Computed values

HSE06 gives a nearest-neighbor Ti(Zr)–Sc(Zr) pair in baddeleyite (O2Zr) (charge 0, spin 1/2, about C1 symmetry, nucleus: Zr with 7 O at 2.06 to 2.26 Å, 2.26 Å from the atom with the most spin) (remark: a lower, rearranged state exists) a quadrupolar coupling constant of ⁹¹Zr of -32.7 MHz, a η of 0.63, a spin-up minus spin-down electron count in the atom's Voronoi cell of -0.014 electrons, an atomic s spin population ρ_s (PAW sphere) of -0.002 electrons, a PAW-sphere p spin population of the atom of -0.001 electrons and an atomic d spin population ρ_d (PAW sphere) of -0.010 electrons.